[TiCl₄(H₂O)₂] dissolved in water, octahedral, S = 0
functional: ωB97M-V/SMD//B3LYP-D4 with no outer waters
smallest Ti–Cl Wiberg bond index (WBI): 0.83
highest Wiberg bond index (WBI) between Ti and Cl: 1.01
Wiberg index of the titanium–water bond: 0.30